DFT results

crystal & theory & result \\
\hline
NiSi in contact with GaP(110) & r²SCAN & interface energy 1.41 J/m^2 \\
GdSi on SiGe(001) & r²SCAN & interface energy 0.686 J/m^2 \\
W on InP(001) & r²SCAN & interface energy 1.39 J/m^2 \\
Co/Pb & r²SCAN & interfacial energy 1.01 J/m^2; work of separation W_sep 1.70 J/m^2 \\
NiGe in contact with CdSe(0001) & r²SCAN & interface energy 1.17 J/m^2 \\
ZrSi in contact with BAs(001) & r²SCAN & interface energy 0.668 J/m^2 \\
PtGa2 in contact with AlGaAs2(001) & r²SCAN & interface energy 0.937 J/m^2 \\
SrGe in contact with Ge(100) & r²SCAN & interface energy 0.326 J/m^2 \\